Relaxed structures from a DFT study of Ni on Ga's site at the As core of the Lomer edge dislocation in GaAs (F-43m)

They can include metastable forms and reference structures, such as a clean host or a free molecule. Learned potentials proposed many of the starting structures, and made any amorphous part.

The defect in the dipole's cell (As280Ga279Ni, net moment 1 μB), relaxed in r2SCAN:
560
Lattice="19.9079 -20.1493 -2.0116 19.9108 20.1493 1.9971 0 0 16.0337" pbc="T T T"
Ga 19.948 -18.001 -0.007
As 22.043 -16.564 -0.009
As 18.072 -16.51 -0.007
Ga 20.441 -12.25 -0.009
Ga 24.434 -12.285 -0.01
Ga 16.544 -12.144 -0.008
Ga 12.618 -11.998 -0.018
As 26.513 -10.886 -0.009
As 18.531 -10.755 -0.008
As 22.455 -10.813 -0.009
As 10.615 -10.672 -0.009
As 14.627 -10.69 -0.012
Ga 8.626 -6.673 -0.006
Ga 12.6 -6.675 -0.009
Ga 16.504 -6.566 -0.008
Ga 20.378 -6.476 -0.009
Ga 24.389 -6.467 -0.009
Ga 28.474 -6.377 -0.008
Ga 32.58 -6.378 -0.009
As 10.616 -5.363 -0.005
As 6.722 -5.223 -0.004
As 14.509 -5.225 -0.007
As 18.362 -5.039 -0.008
As 22.327 -5.027 -0.01
As 26.364 -4.974 -0.01
As 34.692 -4.977 -0.01
As 30.528 -4.855 -0.009
Ga 9.395 -1.239 -0.005
Ga 11.83 -1.242 -0.003
Ga 5.549 -0.822 -0.003
Ga 15.684 -0.822 -0.007
Ga 1.539 -0.741 -0.002
Ga 19.708 -0.739 -0.011
Ga 23.765 -0.683 -0.018
Ga 37.329 -0.695 -0.015
Ga 27.889 -0.607 0.008
Ga 33.251 -0.626 -0.005
Ga 28.813 2.643 1.929
As 26.799 3.93 1.95
As 19.549 -19.402 1.997
Ga 18.29 -15.096 1.997
Ga 22.257 -15.141 1.996
As 20.328 -13.672 1.996
As 24.347 -13.738 1.995
As 16.475 -13.517 2
Ga 18.535 -9.362 1.997
Ga 22.46 -9.368 1.995
Ga 26.504 -9.395 1.995
Ga 10.616 -9.332 1.995
Ga 14.626 -9.342 1.992
As 8.608 -8.015 1.999
As 12.627 -8.017 1.996
As 16.578 -7.939 1.995
As 20.475 -7.9 1.996
As 24.468 -7.929 1.995
As 28.514 -7.878 1.995
Ga 10.609 -4.031 1.998
Ga 6.837 -3.862 2
Ga 14.389 -3.864 1.996
Ga 18.169 -3.626 1.995
Ga 22.147 -3.591 1.992
Ga 26.234 -3.522 1.998
Ga 34.827 -3.523 1.997
Ga 30.527 -3.366 2
As 8.787 -2.514 1.999
As 12.44 -2.516 2.002
As 5.114 -2.213 2.001
As 16.117 -2.214 1.997
As 20.058 -2.148 1.994
As 24.074 -2.112 1.988
As 36.988 -2.115 1.99
As 28.236 -2.036 2.006
As 32.83 -2.029 1.997
Ga 8.182 1.909 2.001
Ga 13.047 1.907 2.001
Ga 4.052 2.099 2.003
Ga 17.184 2.096 1.997
Ga 21.207 2.146 1.992
Ga 25.156 2.207 1.976
Ga 35.921 2.206 1.99
Ga 32.264 2.682 1.995
As 10.617 3.104 2.001
As 6.24 3.466 2.001
As 14.994 3.46 2.001
As 19.105 3.58 1.997
As 23.085 3.637 1.989
As 34.285 3.937 1.995
As 30.523 4.273 1.977
Ga 8.602 7.717 2.002
Ga 12.634 7.716 2.001
Ga 16.709 7.861 1.999
Ga 20.701 7.896 1.995
Ga 24.595 8.008 1.987
Ga 28.511 8.169 1.985
As 10.618 9.24 2.002
As 14.63 9.262 2
As 18.687 9.333 1.999
As 22.608 9.397 1.994
As 26.505 9.474 1.992
Ga 24.636 13.586 1.994
Ga 16.759 13.68 2
Ga 20.766 13.674 1.997
As 18.818 15.123 1.998
As 22.78 15.113 1.996
Ga 19.944 -18.002 4.001
As 22.04 -16.565 4
As 18.068 -16.51 4.001
Ga 20.442 -12.25 4.001
Ga 24.434 -12.285 4
Ga 16.546 -12.144 4.005
Ga 12.628 -11.987 4.003
As 26.513 -10.886 4
As 18.532 -10.754 4.003
As 22.455 -10.813 4
As 10.616 -10.673 4
As 14.635 -10.682 4.002
Ga 8.627 -6.672 4.002
Ga 12.601 -6.675 3.999
Ga 16.502 -6.57 4.001
Ga 20.378 -6.475 3.999
Ga 24.386 -6.47 4.001
Ga 28.473 -6.381 4.001
Ga 32.582 -6.382 4
As 10.617 -5.363 4.003
As 6.722 -5.223 4.004
As 14.51 -5.224 4.002
As 18.36 -5.041 4
As 22.327 -5.025 3.998
As 26.362 -4.977 4.003
As 34.692 -4.979 4.001
As 30.529 -4.86 4.003
Ga 9.394 -1.239 4.003
Ga 11.829 -1.242 4.005
Ga 5.547 -0.822 4.006
Ga 15.682 -0.823 4.001
Ga 1.534 -0.741 4.007
Ga 19.704 -0.742 3.999
Ga 23.747 -0.696 3.994
Ga 37.316 -0.697 3.995
Ga 27.841 -0.621 4.002
Ga 33.224 -0.619 3.998
As 7.746 0.527 4.005
As 13.484 0.523 4.005
As 3.672 0.696 4.007
As 17.562 0.692 4.002
As 21.598 0.745 3.998
As 25.638 0.821 3.991
As 35.425 0.82 3.996
As 31.767 1.348 4.003
As 29.282 1.354 3.99
Ga 10.617 4.632 4.005
Ga 6.403 4.909 4.006
Ga 14.83 4.906 4.004
Ga 18.887 5.004 4.001
Ga 22.858 5.049 3.993
Ga 26.692 5.291 3.963
Ga 34.372 5.305 3.998
Ga 30.523 5.561 3.986
As 8.583 6.211 4.006
As 12.652 6.21 4.005
As 16.796 6.406 4.004
As 20.818 6.472 4
As 24.676 6.626 3.986
As 28.52 6.836 3.99
As 32.529 6.831 3.994
Ga 10.618 10.746 4.006
Ga 14.64 10.753 4.005
Ga 18.683 10.779 4.003
Ga 22.605 10.789 3.997
Ga 26.51 10.818 3.995
As 16.676 12.218 4.004
As 20.666 12.249 4
As 24.559 12.218 3.998
As 12.631 12.271 4.006
Ga 22.974 16.525 3.999
Ga 19.005 16.556 4.002
As 21.088 18.004 3.999
As 19.547 -19.403 6.006
Ga 18.287 -15.096 6.007
Ga 22.255 -15.142 6.005
As 20.325 -13.673 6.005
As 24.346 -13.739 6.003
As 16.47 -13.521 6.009
Ga 18.535 -9.361 6.006
Ga 22.46 -9.367 6.005
Ga 26.504 -9.395 6.004
Ga 10.616 -9.33 6.002
Ga 14.624 -9.343 6.01
As 8.607 -8.014 6.006
As 12.627 -8.015 6.004
As 16.577 -7.939 6.008
As 20.475 -7.899 6.004
As 24.468 -7.929 6.006
As 28.514 -7.878 6.005
Ga 10.609 -4.032 6.007
Ga 6.836 -3.863 6.009
Ga 14.388 -3.864 6.005
Ga 18.167 -3.627 6.003
Ga 22.143 -3.594 6.002
Ga 26.233 -3.519 6.006
Ga 34.823 -3.519 6.003
Ga 30.527 -3.363 6.006
As 8.786 -2.515 6.007
As 12.439 -2.517 6.011
As 5.113 -2.214 6.01
As 16.115 -2.215 6.006
As 20.056 -2.148 6.004
As 24.069 -2.114 6.002
As 36.985 -2.116 6
As 28.233 -2.022 6.009
As 32.823 -2.021 6.005
Ga 8.181 1.909 6.009
Ga 13.045 1.906 6.009
Ga 4.05 2.098 6.011
Ga 17.182 2.096 6.006
Ga 21.201 2.145 6.002
Ga 25.141 2.203 5.999
Ga 35.916 2.206 6.001
Ga 28.792 2.678 6.01
Ga 32.252 2.678 6.012
As 10.615 3.103 6.009
As 6.239 3.466 6.01
As 14.993 3.46 6.009
As 19.102 3.58 6.006
As 23.077 3.637 6.002
As 26.774 3.938 5.985
As 34.275 3.933 6.005
As 30.522 4.279 6.005
Ga 8.602 7.717 6.01
Ga 12.633 7.716 6.009
Ga 16.708 7.861 6.008
Ga 20.701 7.896 6.003
Ga 24.598 8.002 5.992
Ga 28.511 8.165 5.996
As 10.618 9.24 6.01
As 14.63 9.261 6.009
As 18.687 9.332 6.006
As 22.611 9.393 5.998
As 26.506 9.472 5.999
Ga 24.636 13.587 6.001
Ga 16.76 13.678 6.009
Ga 20.765 13.676 6.003
As 18.817 15.124 6.005
As 22.78 15.113 6.003
Ga 19.942 -18.002 8.01
As 22.039 -16.565 8.008
As 18.065 -16.511 8.011
Ga 20.439 -12.251 8.01
Ga 24.432 -12.285 8.008
Ga 16.542 -12.144 8.013
Ga 12.614 -12.001 8.027
As 26.512 -10.886 8.008
As 18.529 -10.755 8.01
As 22.453 -10.814 8.008
As 10.616 -10.667 8.008
As 14.624 -10.692 8.017
Ga 8.626 -6.674 8.011
Ga 12.599 -6.675 8.009
Ga 16.503 -6.566 8.009
Ga 20.378 -6.475 8.008
Ga 24.388 -6.466 8.01
Ga 28.474 -6.378 8.009
Ga 32.58 -6.38 8.008
As 10.615 -5.363 8.012
As 6.721 -5.224 8.012
As 14.508 -5.224 8.011
As 18.361 -5.038 8.009
As 22.326 -5.025 8.008
As 26.365 -4.97 8.013
As 34.69 -4.976 8.007
As 30.528 -4.856 8.011
Ga 9.393 -1.239 8.012
Ga 11.828 -1.242 8.014
Ga 5.545 -0.822 8.014
Ga 15.681 -0.823 8.01
Ga 1.532 -0.741 8.016
Ga 19.702 -0.742 8.008
Ga 23.745 -0.695 8.008
Ga 37.313 -0.696 8.005
Ga 27.839 -0.617 8.013
Ga 33.218 -0.617 8.012
As 7.745 0.527 8.013
As 13.483 0.523 8.014
As 3.671 0.695 8.015
As 17.56 0.692 8.01
As 21.595 0.746 8.008
As 25.634 0.823 8.009
As 35.421 0.82 8.006
As 29.277 1.36 8.036
As 31.761 1.351 8.023
Ga 10.616 4.631 8.014
Ga 6.402 4.909 8.014
Ga 14.828 4.905 8.013
Ga 18.884 5.004 8.01
Ga 22.854 5.052 8.007
Ga 26.682 5.302 7.996
Ga 34.365 5.3 8.013
Ga 30.52 5.567 8.018
As 8.581 6.21 8.014
As 12.651 6.209 8.014
As 16.794 6.406 8.012
As 20.814 6.474 8.009
As 24.668 6.634 7.999
As 28.517 6.84 8.003
As 32.528 6.833 8.008
Ga 10.618 10.745 8.015
Ga 14.64 10.752 8.014
Ga 18.683 10.779 8.01
Ga 22.601 10.794 7.998
Ga 26.51 10.819 8.002
As 16.675 12.217 8.013
As 24.559 12.218 8.004
As 12.631 12.27 8.016
As 20.662 12.252 8.005
Ga 22.973 16.525 8.008
Ga 19.003 16.555 8.01
As 21.086 18.003 8.009
As 19.549 -19.403 10.014
Ga 18.282 -15.096 10.015
Ga 22.253 -15.141 10.013
As 20.323 -13.673 10.013
As 24.344 -13.739 10.012
As 16.465 -13.52 10.017
Ga 18.535 -9.361 10.014
Ga 22.46 -9.367 10.012
Ga 26.504 -9.394 10.012
Ga 10.613 -9.331 10.015
Ga 14.627 -9.337 10.014
As 8.605 -8.014 10.016
As 12.626 -8.015 10.014
As 16.579 -7.936 10.014
As 20.475 -7.9 10.013
As 24.469 -7.929 10.013
As 28.514 -7.877 10.013
Ga 10.608 -4.032 10.015
Ga 6.836 -3.863 10.017
Ga 14.387 -3.863 10.014
Ga 18.168 -3.625 10.013
Ga 22.145 -3.593 10.012
Ga 26.239 -3.509 10.019
Ga 34.822 -3.518 10.011
Ga 30.526 -3.356 10.014
As 8.786 -2.515 10.015
As 12.438 -2.516 10.019
As 5.113 -2.214 10.018
As 16.115 -2.214 10.015
As 20.056 -2.147 10.014
As 24.07 -2.113 10.014
As 36.985 -2.116 10.01
As 28.239 -2.009 10.024
As 32.824 -2.022 10.016
Ga 8.18 1.908 10.018
Ga 13.044 1.907 10.017
Ga 4.048 2.098 10.02
Ga 17.18 2.096 10.014
Ga 21.2 2.147 10.013
Ga 25.142 2.212 10.017
Ga 35.911 2.207 10.013
Ga 32.238 2.675 10.046
As 10.615 3.103 10.018
As 6.238 3.465 10.018
As 14.991 3.46 10.018
As 19.1 3.581 10.015
As 23.074 3.641 10.014
As 26.775 3.945 10.005
As 34.266 3.929 10.018
As 30.513 4.283 10.03
Ga 8.601 7.716 10.019
Ga 12.632 7.715 10.018
Ga 16.706 7.861 10.017
Ga 20.698 7.897 10.013
Ga 24.581 8.025 9.993
Ga 28.512 8.175 10.006
As 10.617 9.239 10.019
As 14.629 9.261 10.018
As 18.684 9.333 10.015
As 22.597 9.408 10.002
As 26.503 9.477 10.006
Ga 24.635 13.586 10.009
Ga 16.759 13.68 10.016
Ga 20.765 13.673 10.012
As 18.817 15.123 10.014
As 22.779 15.112 10.011
Ga 28.79 2.669 10.083
Ga 19.935 -17.999 12.017
As 22.036 -16.565 12.016
As 18.054 -16.511 12.018
Ga 20.441 -12.25 12.017
Ga 24.433 -12.285 12.016
Ga 16.544 -12.143 12.019
Ga 12.625 -11.987 12.019
As 26.513 -10.886 12.016
As 18.531 -10.754 12.018
As 22.455 -10.813 12.016
As 10.613 -10.672 12.017
As 14.633 -10.682 12.018
Ga 8.625 -6.674 12.02
Ga 12.6 -6.674 12.017
Ga 16.503 -6.566 12.018
Ga 20.378 -6.475 12.017
Ga 24.388 -6.466 12.016
Ga 28.475 -6.376 12.016
Ga 32.579 -6.377 12.016
As 10.615 -5.363 12.02
As 6.721 -5.223 12.021
As 14.508 -5.224 12.019
As 18.361 -5.039 12.017
As 22.327 -5.026 12.016
As 26.365 -4.973 12.018
As 34.691 -4.977 12.015
As 30.528 -4.853 12.018
Ga 9.393 -1.239 12.02
Ga 11.828 -1.242 12.022
Ga 5.546 -0.822 12.023
Ga 15.681 -0.822 12.019
Ga 1.533 -0.741 12.025
Ga 19.702 -0.74 12.018
Ga 23.746 -0.688 12.018
Ga 37.315 -0.695 12.015
Ga 27.873 -0.567 12.021
Ga 33.215 -0.609 12.021
As 7.745 0.527 12.022
As 13.483 0.523 12.022
As 3.672 0.695 12.024
As 17.56 0.692 12.019
As 21.595 0.747 12.016
As 25.634 0.821 12.014
As 35.422 0.816 12.015
As 31.73 1.327 12.033
Ga 10.616 4.631 12.022
Ga 6.401 4.909 12.023
Ga 14.828 4.905 12.022
Ga 18.882 5.005 12.02
Ga 22.851 5.056 12.02
Ga 26.645 5.347 11.99
Ga 34.359 5.303 12.022
As 8.581 6.21 12.023
As 12.65 6.209 12.022
As 16.792 6.406 12.021
As 20.81 6.476 12.018
As 24.638 6.665 11.995
As 28.513 6.846 12.005
As 32.5 6.809 12.03
Ga 10.618 10.746 12.023
Ga 14.639 10.753 12.022
Ga 18.681 10.78 12.019
Ga 22.602 10.791 12.013
Ga 26.507 10.818 12.012
As 16.674 12.218 12.02
As 24.557 12.219 12.013
As 12.63 12.272 12.024
As 20.663 12.251 12.016
Ga 22.972 16.524 12.016
Ga 19.003 16.555 12.019
As 21.086 18.003 12.017
Ga 30.489 5.524 12.08
As 29.24 1.442 12.161
As 26.864 3.981 13.946
As 19.557 -19.402 14.022
Ga 18.285 -15.096 14.02
Ga 22.255 -15.141 14.02
As 20.325 -13.673 14.021
As 24.346 -13.739 14.02
As 16.469 -13.52 14.022
Ga 18.536 -9.361 14.022
Ga 22.461 -9.367 14.02
Ga 26.505 -9.394 14.02
Ga 10.614 -9.332 14.02
Ga 14.627 -9.338 14.021
As 8.606 -8.014 14.024
As 12.626 -8.016 14.021
As 16.579 -7.936 14.022
As 20.476 -7.9 14.021
As 24.469 -7.929 14.02
As 28.514 -7.876 14.021
Ga 10.608 -4.032 14.023
Ga 6.836 -3.863 14.026
Ga 14.388 -3.864 14.022
Ga 18.169 -3.625 14.021
Ga 22.147 -3.592 14.02
Ga 26.243 -3.511 14.02
Ga 34.823 -3.519 14.019
Ga 30.514 -3.352 14.022
As 8.786 -2.514 14.024
As 12.439 -2.517 14.027
As 5.114 -2.214 14.027
As 16.116 -2.215 14.023
As 20.058 -2.148 14.02
As 24.073 -2.115 14.018
As 36.988 -2.117 14.017
As 28.234 -2.013 14.02
As 32.828 -2.024 14.023
Ga 8.18 1.909 14.026
Ga 13.048 1.906 14.026
Ga 4.047 2.099 14.028
Ga 17.189 2.096 14.023
Ga 21.223 2.151 14.02
Ga 25.223 2.246 14.007
Ga 35.892 2.213 14.016
Ga 32.199 2.678 14.03
As 10.616 3.103 14.026
As 6.237 3.466 14.026
As 14.997 3.46 14.027
As 19.113 3.58 14.023
As 23.106 3.642 14.019
As 34.236 3.93 14.019
As 30.352 4.155 14.031
Ga 8.601 7.717 14.027
Ga 12.632 7.716 14.026
Ga 16.706 7.862 14.025
Ga 20.698 7.898 14.022
Ga 24.587 8.015 14.015
Ga 28.505 8.167 14.014
As 10.617 9.24 14.027
As 14.629 9.262 14.026
As 18.684 9.334 14.024
As 22.602 9.402 14.019
As 26.501 9.476 14.017
Ga 24.635 13.585 14.019
Ga 16.759 13.679 14.025
Ga 20.765 13.673 14.021
As 18.818 15.122 14.022
As 22.779 15.112 14.02
Ni 28.666 2.597 14.12
As 29.344 1.338 15.945
As 7.747 0.527 16.03
As 13.485 0.523 16.031
As 3.675 0.696 16.032
As 17.564 0.692 16.027
As 21.605 0.746 16.022
As 25.662 0.824 16.009
As 35.441 0.815 16.021
As 31.806 1.323 16.044
Ga 10.617 4.632 16.03
Ga 6.402 4.909 16.031
Ga 14.83 4.905 16.029
Ga 18.887 5.004 16.025
Ga 22.857 5.054 16.017
Ga 26.679 5.3 15.965
Ga 34.364 5.301 16.016
Ga 30.504 5.533 15.972
As 8.582 6.211 16.031
As 12.652 6.209 16.03
As 16.795 6.406 16.029
As 20.816 6.475 16.025
As 24.667 6.638 16.017
As 28.516 6.839 16.02
As 32.512 6.815 16.008
Ga 10.618 10.747 16.031
Ga 14.639 10.754 16.03
Ga 18.682 10.78 16.028
Ga 22.603 10.791 16.024
Ga 26.508 10.818 16.021
As 16.675 12.218 16.029
As 24.558 12.219 16.024
As 12.63 12.272 16.031
As 20.664 12.251 16.026
Ga 22.974 16.524 16.025
Ga 19.005 16.554 16.027
As 21.088 18.002 16.026
